DFT results

Task: estimate the DFT (PBE) result for Al2CO (aluminum monoxycarbide) in P-6m2 (remark: without LO-TO splitting).
Answer: top optical phonon 737 cm⁻¹

Q: What does DFT (PBEsol) give for CoPdNi2 in Pmm2 (+2.4% (010) biaxial strain, out-of-plane dimension fixed) (remark: doubtful)?
A: The energy relative to the unstrained cell is 18.68 meV/atom.

Task: estimate the RPBE result for MgZn6O7 in Cm.
Answer: hole mass (harmonic mean over directions) 0.585 m_e

Q: What does DFT (PBE) give for InB3O6 in C2?
A: The bulk modulus is 90 GPa.

Q: What does MACE-MPA-0 (machine-learned potential) give for ordered ZrS0.5Se1.5 in C2 (remark: without LO-TO splitting)?
A: The top optical phonon is 323 cm⁻¹.

Q: What does DFT-LDA give for Ga4B3P7 in Cm (ε = +3% along [001], all other strain components zero)?
A: The hole mass (harmonic mean over directions) is 0.264 m_e.

Q: What does TPSS give for TaWCSi in R3m?
A: The density of states within about 0.2 eV of the Fermi level is 0.710 states/eV per atom.

Task: estimate the SCAN result for Ni2InSn in Fm-3m (-2% (001) biaxial strain).
Answer: density of states within about 0.2 eV of the Fermi level 0.329 states/eV per atom and mean Fermi velocity 7.913 10⁵ m/s

Q: What does MACE-MPA-0 (machine-learned potential) give for CdZn4S5 in I-4m2?
A: The energy of formation is -0.77 eV per atom.

Task: estimate the DFT (PBE) result for Ga5Bi in R-3m (remark: doubtful).
Answer: density 6.668 g/cm³

Q: What does PBE+D3(BJ) give for SiZr2GeO8 in Pmm2?
A: The volume is 10.6 Å³ per atom.

Q: What does HSEsol give for MoV3Se8 in C2/m?
A: The largest spin moment on one atom is 1.891 μB.

Q: What does DFT (PBE) give for ReSSe in P-6m2 (remark: doubtful: it includes the strain energy of another functional's geometry)?
A: The energy of formation is -0.17 eV per atom.

Q: What does rev-vdW-DF2 give for Sn5Cu3O8 in P4mm (-0.75% (001) biaxial strain)?
A: The volume is 16.4 Å³ per atom.

Q: What does r2SCAN meta-GGA give for TiWVC2 in R3m (+3.6% (0001) biaxial strain)?
A: The lattice constant a is 3.119 Å, the lattice constant c is 20.80 Å, the density is 8.716 g/cm³, the mean distance to the nearest neighbour is 2.114 Å, the shortest distance from W to its first shell of neighbours is 2.091 Å and the longest distance from W to its first shell of neighbours is 2.091 Å.

When unstrained Li2O (Fm-3m) is measured, the density is 2.013 g/cm³ (given as specific gravity).
Q: What does DFT (PBE) give for Li2O in Fm-3m (+3.6% biaxial strain in the (001) plane)?
A: The density is 1.878 g/cm³, the mean distance to the nearest neighbour is 2.048 Å, the shortest distance from Li to its first shell of neighbours is 2.048 Å, the longest distance from Li to its first shell of neighbours is 2.048 Å and the strain normal to the (001) plane is -0.592 %.